Simulation summary

r2SCAN gives the N PKA in B1 N1 (hexagonal BN structure, bonded to 3 B, 192-atom cell at 0 K, at r2SCAN+rVV10's lattice, kicked along [1 -0.55 -0.45 -0.43], 45° from pointing at a bonded neighbour, on a line that passes 0.6 Å from the N atom 5.0 Å ahead, one trajectory after a recoil of 24.8 eV) (remark: not checked against measurements) a stored energy of the relaxed damage of 9.34 eV. RPBE on r2SCAN geometries predicts that the O PKA in Ga1 In1 O4 Zn1 (layered, Ga/Zn-ordered structure, axes b < a < c, bonded to 1 Ga and 3 In, 182-atom cell at 0 K, kicked about 3° off [001], 56° from pointing at a bonded neighbour, on a line that passes 1.7 Å from the O atom 4.5 Å ahead, one trajectory after a recoil of 15.7 eV) (remark: not checked against measurements) has a stored energy of the relaxed damage of 5.12 eV. PBEsol on r2SCAN geometries gives the P PKA in Ga1 P1 (F4̄3m, cubic) (bonded to 4 Ga, 144-atom cell at 0 K, kicked about 3° off [110], 33° from pointing at a bonded neighbour, on a line that passes 0.2 Å from the P atom 3.9 Å ahead, one trajectory after a recoil of 15.7 eV) (remark: not checked against measurements) a stored energy of the relaxed damage of 3.74 eV. PBEsol on r2SCAN geometries predicts that the Mo PKA in Mo1 S2 (2H polytype, bonded to 6 S, 150-atom cell at 0 K, at r2SCAN+rVV10's lattice, kicked about 3° off [10-10], 65° from pointing at a bonded neighbour, on a line that passes 1.4 Å from the Mo atom 2.8 Å ahead, one trajectory after a recoil of 51.4 eV) (remark: not checked against measurements; run without spin, though a magnetic state lies lower) has a stored energy of the relaxed damage of 8.88 eV. r2SCAN molecular dynamics predicts that a recoiling Ga atom in InGaAs2 (CuAu-ordered zinc blende structure, bonded to 4 As, 144-atom cell at 0 K, kicked along [0.79 -1 -0.08], 30° from pointing at a bonded neighbour, on a line that passes 0.6 Å from the Ga atom 4.1 Å ahead) (remark: not checked against measurements) has a total formation energy of the relaxed defects left by a recoil of 13.1 eV of 4.65 eV and a total formation energy of the relaxed defects left by a recoil of 14.3 eV of 5.81 eV. RPBE on r2SCAN geometries predicts that the Te PKA in Sb2 Te3 (tetradymite structure, bonded to 6 Sb, 140-atom cell at 0 K, at r2SCAN+rVV10's lattice, kicked about 3° off [11-20], 45° from pointing at a bonded neighbour, on a line that passes 0.2 Å from the Te atom 4.3 Å ahead, one trajectory after a recoil of 22.6 eV) (remark: not checked against measurements; may depend on the cell's size, as an interstitial ended nearer an image of its vacancy) has a stored energy of the relaxed damage of 3.85 eV. PBEsol on r2SCAN geometries gives the W PKA in S2 W1 (2H polytype, bonded to 6 S, 150-atom cell at 0 K, at r2SCAN+rVV10's lattice, kicked along [1 -0.71 -0.29 -0.73], 24° from pointing at a bonded neighbour, on a line that passes 1.0 Å from the S atom 2.2 Å ahead, one trajectory after a recoil of 18.8 eV) (remark: not checked against measurements) a stored energy of the relaxed damage of 9.27 eV. r2SCAN molecular dynamics predicts that the Se PKA in Se2 W1 (2H polytype, bonded to 3 W, 150-atom cell at 0 K, at r2SCAN+rVV10's lattice, kicked about 3° off the line of one of its bonds, towards that neighbour, 3° from pointing at a bonded neighbour, 46° from the c axis, on a line that passes 0.1 Å from the W atom 2.5 Å ahead) (remark: not checked against measurements) has a total formation energy of the relaxed defects left by a recoil of 35.7 eV of 9.05 eV.